DFT results

Crystal, Case, Functional, Remark, Mean energy of the majority-spin Mo d level in the conduction band (above the valence band edge) [eV], Bottom of the majority-spin Mo d level in the conduction band (above the valence band edge) [eV], Top of the majority-spin Mo d level in the conduction band (above the valence band edge) [eV], Filling of the majority-spin Mo d level in the conduction band [%], Share on Mo of the majority-spin Mo d level in the conduction band [%]
molybdenum-doped β-Ga2O3 (C2/m) at a doping level of 6.3×10²⁰ cm⁻³ (1.67% of the gallium sites), "dopants: neutral and periodic, site neighbors: 6 O, lattice: undoped r2SCAN, SOC: off", TASK on r2SCAN geometries, not checked against measurements, 6.68, 6.37, 6.99, 0.0, 42